DFT results

Task: estimate the r2SCAN+rVV10 result for the band of the symmetric C-H stretch of CH3 bonded to C (mixed with the antisymmetric C-H stretch of CH3 bonded to O; 2 modes per cell) at the reacting site after the step N-H* + Hf(MeCp)2Me(OMe) → N-Hf(MeCp)2(OMe)* + CH4 on β-Si3N4(0001) with 6.0 NH2 and 6.0 NH per nm² (1.5 nm² cell) (remark: such values missed their lab check in r2SCAN+rVV10; the product may have lower forms).
Answer: lowest harmonic normal-mode frequency within the band 3008 cm^-1 and upper end of the band's harmonic frequency range 3015 cm^-1

Task: estimate the r2SCAN+rVV10 result for the band of the Si-F stretch of F bonded to Si (8 modes per cell) on Si(100)-(2×1), with one F on each dimer atom (1.2 nm² cell).
Answer: lowest harmonic normal-mode frequency within the band 850 cm^-1, upper end of the band's harmonic frequency range 903 cm^-1, band position in the harmonic approximation with the electric vector perpendicular to the surface 903 cm^-1 and harmonic frequency for in-plane polarization 862 cm^-1

Q: What does r2SCAN+rVV10 give for the band of the antisymmetric Hf-Cl stretch of Cl bonded to Hf (2 modes per cell) at the reacting site after the step O-H* + HfCl4 → O-HfCl3* + HCl on dried amorphous SiO2 with strained, exposed Si sites and 1.4 free OH/nm² (computational cell 1.5 nm² in area) (remark: such values missed their lab check in r2SCAN+rVV10; one small patch, and a learned potential made the glass; the product may have lower forms)?
A: The lowest harmonic normal-mode frequency within the band is 391 cm^-1, the upper end of the band's harmonic frequency range is 399 cm^-1, the band position in the harmonic approximation with the electric vector perpendicular to the surface is 399 cm^-1 and the harmonic frequency for in-plane polarization is 392 cm^-1.

Q: What does r2SCAN+rVV10 give for the band of the bend of OH bonded to two Al and Hf (the higher in wavenumber of 2 such; 2 modes per cell) at the reacting site after the step O-H* + HfCl4 → O-HfCl3* + HCl on hydroxylated α-Al2O3(0001) (15.3 bridging OH/nm²) (computational cell 1.4 nm² in area) (remark: such values missed their lab check in r2SCAN+rVV10; the product may have lower forms)?
A: The lowest harmonic normal-mode frequency within the band is 1101 cm^-1 and the upper end of the band's harmonic frequency range is 1111 cm^-1.

Task: estimate the r2SCAN+rVV10 result for the band of the antisymmetric deformation of CH3 bonded to C (2 modes per cell) at the reacting site after the step OH* + EtSH → SEt* + H2O on hydroxylated m-HfO2(-111) with 2.3 terminal and 2.3 bridging OH groups per nm² (computational cell 1.3 nm² in area) (remark: such values missed their lab check in r2SCAN+rVV10; the product may have lower forms).
Answer: lowest harmonic normal-mode frequency within the band 1469 cm^-1, upper end of the band's harmonic frequency range 1476 cm^-1, band position in the harmonic approximation with the electric vector perpendicular to the surface 1469 cm^-1 and harmonic frequency for in-plane polarization 1475 cm^-1

Task: estimate the r2SCAN+rVV10 result for the band of the bend of GeH bonded to three Ge (2 modes per cell) at the reacting site before the step Ge-H* + SiMe3(NMe2) → Ge-NMe2* + SiHMe3 on Ge(100)-(2×1), with one H on each dimer atom (1.3 nm² cell).
Answer: lowest harmonic normal-mode frequency within the band 552 cm^-1 and upper end of the band's harmonic frequency range 557 cm^-1